Calculated properties

HSE06@PBE predicts that a two-dimensional (2D) nanosheet of ordered GeS₀.₂₅Se₀.₂₅Te₀.₅ (Pm) (1 layer) has a theoretical band gap E_g of 1.15 eV.